Crystal	System	Theory	Remark	E_mix (reference: SnSe2 and SnS2 sheets of the same type) [meV/atom]
Sn4Se3S5	2D sheet	PBE	doubtful: the cell and its end members may not have kept one structure	5.685